RPA@r2SCAN run on Hf3Al2B4 in #155 (remark: doubtful: the cell and its end members may not have kept one structure) finished: mixing energy relative to HfB2 and HfAl2 in the P6/mmm structure = 295.4 meV per atom